First-principles data

- an isolated pair of neutral Ga and Cs atoms, lowest electronic state found: scalar-relativistic r²SCAN energy of the next electron configuration found above the lowest (0.8 Å apart) 0.91 eV, energy of the next electron configuration found above the lowest (2.2 Å apart) 0.99 eV, energy of the next electron configuration found above the lowest (2.4 Å apart) 0.97 eV, energy of the next electron configuration found above the lowest (2.6 Å apart) 0.78 eV, energy of the next electron configuration found above the lowest (2.8 Å apart) 0.44 eV
- pair of neutral Mg and K atoms in vacuum, lowest of the calculated electronic states: scalar-relativistic r²SCAN energy of the next electron configuration found above the lowest (0.6 Å apart) 0.16 eV, energy of the next electron configuration found above the lowest (0.7 Å apart) 0.69 eV, energy of the next electron configuration found above the lowest (0.8 Å apart) 0.86 eV, energy of the next electron configuration found above the lowest (0.9 Å apart) 0.59 eV, energy of the next electron configuration found above the lowest (1 Å apart) 0.03 eV, energy of the next electron configuration found above the lowest (1.1 Å apart) 0.33 eV
- pair of neutral Pd and Sb atoms in vacuum, lowest of the calculated electronic states: scalar-relativistic r²SCAN energy of the next electron configuration found above the lowest (1 Å apart) 0.82 eV, energy of the next electron configuration found above the lowest (1.1 Å apart) 0.71 eV, energy of the next electron configuration found above the lowest (1.2 Å apart) 0.08 eV, energy of the next electron configuration found above the lowest (1.3 Å apart) 0.86 eV, energy of the next electron configuration found above the lowest (1.4 Å apart) 0.83 eV, energy of the next electron configuration found above the lowest (1.5 Å apart) 0.36 eV
- pair of neutral Al and Re atoms in vacuum, lowest of the calculated electronic states: scalar-relativistic r²SCAN energy of the next electron configuration found above the lowest (0.6 Å apart) 0.76 eV, energy of the next electron configuration found above the lowest (0.7 Å apart) 0.78 eV, energy of the next electron configuration found above the lowest (0.8 Å apart) 0.93 eV, energy of the next electron configuration found above the lowest (1 Å apart) 0.91 eV, energy of the next electron configuration found above the lowest (1.1 Å apart) 0.01 eV, energy of the next electron configuration found above the lowest (1.2 Å apart) 0.63 eV
- pair of neutral H and Ta atoms in vacuum, lowest of the calculated electronic states: scalar-relativistic r²SCAN energy of the next electron configuration found above the lowest (1.4 Å apart) 0.22 eV
- pair of neutral P and Ti atoms in vacuum, lowest of the calculated electronic states: scalar-relativistic r²SCAN energy of the next electron configuration found above the lowest (0.5 Å apart) 0.74 eV, energy of the next electron configuration found above the lowest (0.7 Å apart) 0.27 eV, energy of the next electron configuration found above the lowest (0.8 Å apart) 0.20 eV, energy of the next electron configuration found above the lowest (0.9 Å apart) 0.26 eV, energy of the next electron configuration found above the lowest (1 Å apart) 0.81 eV, energy of the next electron configuration found above the lowest (1.1 Å apart) 0.18 eV
- pair of neutral Ti and Pb atoms in vacuum, lowest of the calculated electronic states: scalar-relativistic r²SCAN energy of the next electron configuration found above the lowest (0.4 Å apart) 0.79 eV, energy of the next electron configuration found above the lowest (0.45 Å apart) 0.58 eV, energy of the next electron configuration found above the lowest (0.5 Å apart) 0.42 eV, energy of the next electron configuration found above the lowest (0.8 Å apart) 0.09 eV, energy of the next electron configuration found above the lowest (0.9 Å apart) 0.48 eV, energy of the next electron configuration found above the lowest (1 Å apart) 0.01 eV
- pair of neutral P and Te atoms in vacuum, lowest of the calculated electronic states: scalar-relativistic r²SCAN energy of the next electron configuration found above the lowest (0.3 Å apart) 0.92 eV, energy of the next electron configuration found above the lowest (0.35 Å apart) 0.37 eV, energy of the next electron configuration found above the lowest (0.4 Å apart) 0.25 eV, energy of the next electron configuration found above the lowest (0.5 Å apart) 0.27 eV, energy of the next electron configuration found above the lowest (0.6 Å apart) 0.31 eV, energy of the next electron configuration found above the lowest (0.9 Å apart) 0.95 eV
- an isolated pair of neutral Ti and Ag atoms, lowest electronic state found: scalar-relativistic r²SCAN energy of the next electron configuration found above the lowest (1.8 Å apart) 0.02 eV, energy of the next electron configuration found above the lowest (2 Å apart) 0.03 eV, energy of the next electron configuration found above the lowest (2.2 Å apart) 0.04 eV, energy of the next electron configuration found above the lowest (2.4 Å apart) 0.06 eV
- pair of neutral O and I atoms in vacuum, lowest of the calculated electronic states: scalar-relativistic r²SCAN energy of the next electron configuration found above the lowest (0.9 Å apart) 0.63 eV
- pair of neutral Mg and Te atoms in vacuum, lowest of the calculated electronic states: scalar-relativistic r²SCAN energy of the next electron configuration found above the lowest (0.25 Å apart) 0.65 eV, energy of the next electron configuration found above the lowest (0.45 Å apart) 0.02 eV, energy of the next electron configuration found above the lowest (0.5 Å apart) 0.49 eV, energy of the next electron configuration found above the lowest (0.6 Å apart) 0.07 eV, energy of the next electron configuration found above the lowest (2.2 Å apart) 0.95 eV, energy of the next electron configuration found above the lowest (2.4 Å apart) 0.46 eV
- an isolated pair of neutral Zr and Au atoms, lowest electronic state found: scalar-relativistic r²SCAN energy of the next electron configuration found above the lowest (0.45 Å apart) 0.52 eV, energy of the next electron configuration found above the lowest (0.5 Å apart) 0.96 eV, energy of the next electron configuration found above the lowest (0.6 Å apart) 0.22 eV, energy of the next electron configuration found above the lowest (0.7 Å apart) 0.23 eV, energy of the next electron configuration found above the lowest (0.9 Å apart) 0.11 eV, energy of the next electron configuration found above the lowest (1 Å apart) 0.14 eV